Computed values

At the LAK with a full core hole on r2SCAN geometries level, an O atom (neighbours Ga at 1.80 Å (which has 4 O), Zn at 1.86 Å (4 O), Zn at 1.94 Å (4 O); 2.52 Å from the defect) at an O vacancy (charge +2; the missing O was bonded to 1 In, 1 Ga and 1 Zn; nearest metals In at 1.7 Å, Zn at 2.1 Å, Zn at 3.0 Å, Ga at 3.1 Å and Ga at 3.4 Å) in a-InGaZnO₄ (1 eV broadening, energies calibrated against the measured ZnO peak) (remark: such values missed their lab check; a learned potential made the glass; includes a lasting rearrangement of the glass) shows an onset of the O K-edge absorption (where the cross-section reaches 0.25 Mb) of 532.09 eV, a centroid of the O K-edge absorption (over 528 to 548 eV) of 538.67 eV, a peak energy of the O K-edge absorption (1st of 4 peaks) of 535.1 eV, a peak energy of the O K-edge absorption (2nd of 4 peaks) of 536.7 eV, a peak energy of the O K-edge absorption (3rd of 4 peaks) of 542.1 eV and a peak energy of the O K-edge absorption (4th of 4 peaks) of 546.6 eV.